Simulation summary

Task: estimate the binary-encounter-Bethe (BEB) theory on Hartree-Fock orbitals with an ωB97M-V threshold result for gaseous Pt(O2CH) (name: (formato)platinum) (remark: not checked against measurements; its ionization threshold is unsure; Hartree-Fock's electronic state may differ from DFT's).
Answer: maximum of the total ionization cross section σ_ion(E) for electron collisions 10.8 Å² and E(σ_max) for electron-impact ionization 86 eV

Task: estimate the CCSD(T)//ωB97X-D3(BJ) result for the vapor-phase oxidative addition (OA) step RhCl(PF3) + N2H4 → Rh(NH2)2Cl(PF3) (remark: the same calculation in ωB97M-V missed its lab check on transition metals' reaction enthalpies; the path may end in a higher isomer of the product).
Answer: ΔrH(298 K) -224.1 kJ mol⁻¹

Task: estimate the ωB97X-D3(BJ) result for the product complex of the gas-phase protolysis Ti(N(CH3)2)4 + N2H4 → Ti(N(CH3)2)3(NH2NH) + HN(CH3)2 (singlet).
Answer: r(H–N) for the bond made in the reaction 1.02 angstrom and H-N MBO (bond formed on reaction) 0.93

Task: estimate the HSE06 hybrid DFT result for a vacancy on O's site in α-Al2O3 in R-3c (neutral) (remark: a lower structure may have been missed; this charge state may not be the stable one).
Answer: vacancy–Al distance (2 nearest Al atoms) 1.75 angstrom and vacancy–Al distance (3rd to 4th nearest Al atoms) 1.98 angstrom

Q: What does ωB97M-V//ωB97X-D3(BJ) give for gaseous Ir(MeCp)(chd) (name: (1,3-cyclohexadiene)(methylcyclopentadienyl)iridium)?
A: The C 2p character of the vertically ionized orbital is 51 %, the Ir 5d character of the vertically ionized orbital is 40 % and the root-mean-square orbital radius r_rms of the electron removed by vertical ionization is 2.0 angstrom.

Task: estimate the ωB97M-V//ωB97X-D3(BJ) result for the gas-phase dissociation SeH(NMe2) → SeH + NMe2 (remark: not checked against measurements).
Answer: ΔE_diss(0 K) 1.97 eV

Task: estimate the PBE0-D3(BJ) on r2SCAN+rVV10 geometries result for the reaction Al-O + HF → Al-F + H-O of one molecule with one Al-O bond in amorphous Al2SiO5 (at one 1.75 Å bond picked as typical, with the attacked Al bonded to 4 O, and the leaving O to 3 Al at angles of 93° and 146° to the bond) (remark: a learned potential made the glass; a higher saddle may lie on the way).
Answer: computed band gap Eg at Γ for the transition structure 6.49 eV

Task: estimate the GGA-PBEsol result for a coherent epitaxial Co film on Ir(110) (remark: the same calculation in r2SCAN+rVV10 missed its lab check on wetting).
Answer: layer 1 addition energy per atom, relative to the equilibrium bulk metal (negative: wets) -0.28 eV, ΔEf (ML 2) per atom vs. unstrained bulk metal 0.37 eV, energy per unit area to cover the bare substrate with one monolayer taken from the bulk metal -0.43 J m-2, cohesive energy per atom of the first monolayer on the substrate, including film–substrate bonding, vs. free atoms (positive = bound) 6.10 eV and energy per atom for the first ML to go subsurface, under the outermost substrate layer 0.52 eV

Q: What does HSE06 hybrid DFT give for an O vacancy defect in hexagonal La2O3 (on the O site with 4 La neighbours at a mean 2.39 Å, net spin 1 μB at charge -1 and 2 μB at charge -2, in a metastable form at charge -1) (remark: one charge is never the lowest (negative U); the spin is unsure; such energies were too low in their lab check)?
A: The Franck-Condon photoionization energy for electron release from charge -2 is 1.21 eV.

Task: estimate the r2SCAN+rVV10 result for a Cl atom (bonded to 3 Ru of the surface; one of 2 alike) of reacted Si2Cl6 (split into Cl4Si2 (on O and Ru) and 2 × Cl (on Ru)) on Ru(0001), with a quarter layer of O in hcp hollows (2×2) (coverage 0.99 per nm²) (remark: other products may be lower).
Answer: smallest r(Cl–Ru) to a substrate atom 2.44 angstrom, maximum bond length r_max(Cl–Ru_surf) 2.57 angstrom and vertical position with respect to the top non-H surface atom prior to adsorption 0.8 angstrom

Q: What does r2SCAN meta-GGA give for a Hf–vacancy defect pair (Hf_Si–Vac_O) in α-quartz O2Si (net spin 0 μB at charge +2 and 1 μB at charge +1, in a metastable form at charge +1) (remark: it has rearranged away from the named sites; one charge is never the lowest (negative U); an unsure charge correction; such values missed their lab check)?
A: The relaxation energy in charge state +2, from the equilibrium geometry of charge state +1 is 1.43 eV.

Task: estimate the rev-vdW-DF2 result for CN/IrSi(011), Si-terminated (axes b < a < c) (1.57 nm² cell) (remark: not checked against measurements; the surface itself rearranges).
Answer: average formation energy ΔE_form per adsorbed species at 7.6 adsorbates/nm², with gaseous CH4, NH3 and H2 as references 2.49 eV, average formation energy ΔE_form per adsorbed species at 8.3 adsorbates/nm², with gaseous CH4, NH3 and H2 as references 2.57 eV and average formation energy ΔE_form per adsorbed species at 11.4 adsorbates/nm², with gaseous CH4, NH3 and H2 as references 2.99 eV

Q: What does ωB97M-V//r2SCAN+rVV10 give for the reaction SiMe3(NMe2) → SiMe3* + NMe2* (dissociative adsorption) on bare MgO film surface, (100) orientation (1.41 nm² cell) (remark: r2SCAN+rVV10 missed its lab check on barriers; the saddle covers only part of the step)?
A: The activation energy with respect to the adsorbed reactant is 1.35 eV, the transition state energy with respect to the isolated reactants is 0.40 eV, the reverse barrier from an intermediate is 0.25 eV and the max(Ej − Ei) over all states i and later states j of the reaction path is 1.35 eV.

Q: What does r2SCAN molecular dynamics give for the recoil ejection of O from the surface of bare amorphous InGaZnO4 (kick along the outward normal to the O atom, which has 1 O-In and 1 O-Ga bonds to the surface and is outermost, 1.16 nm² cell at 0 K, one trajectory after a recoil of 6.035 eV) (remark: a learned potential made the glass)?
A: The maximum restoring force on the O atom is 5.14 eV/Å, the upward displacement of the O atom at maximum force is 0.71 angstrom, the polar angle of the outgoing velocity as the O comes free is 23 deg, the lateral translational energy of O upon detachment from the surface is 0.07 eV, the slab kinetic energy at the moment of O escape is 0.24 eV and the largest substrate-atom displacement u_max at the instant the emitted O gets clear is 0.32 angstrom.

Task: estimate the ωB97M-V without VV10//ωB97X-D3(BJ) result for gaseous Ni(CO)2(OH2) (name: aquadicarbonylnickel) (remark: not checked against measurements).
Answer: rotationally averaged electronic polarisability in the static limit 9.98 Å³

Task: estimate the r2SCAN-D4//ωB97X-D3(BJ) result for dissociative electron capture by gaseous TiF3Cl to give TiF3⁻ and atomic chlorine (remark: not checked against measurements).
Answer: thermochemical onset at 0 K 3.52 eV